trigonal Cs2F6Pt (space group P-3m1) was studied in LDA, where its E_form equals -2.49 eV/atom.
The (001) surface of tetragonal CoRh8 (space group I4/mmm) (film 7.5 angstroms in thickness) was studied in LDA (remark: not the ground state), where its D(E) averaged from about 0.2 eV below to about 0.2 eV above EF equals 1.875 states/eV per atom, its near-EF spin polarization equals -2.10 % and its largest atomic spin magnetic moment equals 1.608 μB.
Within r2SCAN+SOC, the (010) surface of monoclinic As4Ca3Zn2 (space group C2/m) (film 6.2 angstroms in thickness) (remark: doubtful: the gap is so narrow that the bands may be crossed or inverted) is found to have a theoretical Eg (direct) of 0.052 eV.
The (10-11) surface of trigonal Eu2O2S (space group P-3m1) (film 5.9 angstroms in thickness) was studied in HISS (remark: doubtful: it includes the strain energy of another functional's geometry), where its γ_surf equals 1.70 J/m².